First-principles data

compound & space group & theory & result \\
\hline
rhombohedral NaTlBr2 & R-3m, no. 166 & r2SCAN+rVV10 & electron effective mass 0.55 mₑ \\
NiCu7 & Fm-3m & DFT (r2SCAN) & electronic density of states at the Fermi level N(EF) 0.30 per eV per atom \\
monoclinic Sr2CaSn6 & C2/m, no. 12 & DFT (r2SCAN) & resistivity–mean free path product along the worst axis 65.9 ×10⁻¹⁶ Ω m² \\
monoclinic Ba2Ni4CuSi4 & C2/m, no. 12 & DFT (r2SCAN) & first-neighbor distance r(Ni–Si) 2.23 Å; first-neighbor distance r(Ni–Cu) 2.43 Å; first-neighbor distance r(Ba–Si) 3.38 Å \\
tetragonal Ag6ZnAl & P4/mmm, no. 123 & DFT (r2SCAN) & enthalpy of formation -0.01 eV atom⁻¹ \\
La3Cu2Al2 & Immm & DFT (r2SCAN) & optical dielectric constant (real part, 633 nm) -6.3; imaginary part of the dielectric constant at a wavelength of 633 nm 17 \\
hexagonal Sc4SiC2Bi & P-6m2, no. 187 & DFT (r2SCAN) & first-neighbor distance r(Sc–C) 2.26 Å; first-neighbor distance r(Sc–Si) 2.88 Å; first-neighbor distance r(Sc–Bi) 3.21 Å \\
rhombohedral Hf3WAl8 & R3m, no. 160 & DFT (r2SCAN) & principal EFG component Vzz at the W site -2.04 ×10²¹ V/m²; electric field gradient asymmetry η at the tungsten nucleus 0.00 \\
tetragonal TaNi14Cu & P4/mmm, no. 123 & DFT (r2SCAN) & enthalpy of formation -0.03 eV atom⁻¹ \\
PS2F & Pnna & r2SCAN+rVV10 & principal EFG component Vzz at the F site 18.9 ×10²¹ V/m²; electric field gradient asymmetry η at the fluorine nucleus 0.23 \\
Y2TiNi4Ge3 & P-4m2 & DFT (r2SCAN) & yttrium site moment 0.07 μ_B; titanium site moment 0.32 μ_B \\
MgCo2S4 & Fd-3m & DFT (r2SCAN) & Pugh's ratio B/G 2.28; longitudinal sound velocity 6.61 km s⁻¹; transverse elastic wave velocity vt 3.48 km s⁻¹; Debye velocity 3.89 km s⁻¹; Debye temperature 454 K; minimum phonon thermal conductivity 1.2 W m⁻¹ K⁻¹ \\